DFT results

Formula; Case; Method; a [Å]; Doped-site bond distance d_avg, averaged over the 9 nearest neighbours [Å]; per-atom volume change ΔV/V_0 [%]
Th3P4-type hafnium(IV) nitride; Si_N center, 1/16 substitution; PBE; 6.809; 2.531; 4.373